Computed values

| Crystal | Space group | Case | Method | Remark | Result |
|---|---|---|---|---|---|
| NbRu2Ni | P4/mmm | -1.2% (100) biaxial strain | DFT-r2SCAN | - | density of states within about 0.2 eV of the Fermi energy 0.778 states/eV per atom; average electron speed at the Fermi level 4.514 10⁵ m/s; E_strained − E_unstrained 5.586 meV/atom; direction-averaged in-plane stress σip (positive for tension) -5.274 GPa |
| KHfCl3 | P63/mmc | - | DFT-PBEsol | doubtful | density of states within about 0.2 eV of the Fermi energy 0.374 states/eV per atom |
| Nb8Os | I4/mmm | - | DFT-PBEsol | - | density of states within about 0.2 eV of the Fermi energy 0.947 states/eV per atom |
| FeCo2PtN | P4/mmm | under an applied pressure of 12 GPa | DFT (LDA) | - | density of states within about 0.2 eV of the Fermi energy 0.993 states/eV per atom; spin polarization near the Fermi level -39.62 %; highest spin moment of any atom 2.341 μB |
| RuCo2CuAl4 | R-3m | - | DFT-r2SCAN | - | density of states within about 0.2 eV of the Fermi energy 0.694 states/eV per atom |
| Ta4RhSn | I422 | - | SOGGA11 | - | density of states within about 0.2 eV of the Fermi energy 0.870 states/eV per atom |
| Cu3Se2 | R32 | under an applied pressure of 12 GPa | OFR2 | - | density of states within about 0.2 eV of the Fermi energy 0.793 states/eV per atom |
| Sr3Zn | P4/mmm | under biaxial strain of +3% in the (001) plane, other dimensions fixed | DFT-HSE06 | - | density of states within about 0.2 eV of the Fermi energy 0.661 states/eV per atom; average electron speed at the Fermi level 5.352 10⁵ m/s |